Computed values

r2SCAN+rVV10 run on Os/Os(0001), single adatom at an A-type step finished: d(Os)_min at the bottom of the step = 2.48 angstrom, net Bader charge at the bottom of the step = -0.11 e, absolute value of the Hirshfeld magnetic moment at the step's foot = 0.01 Bohr magnetons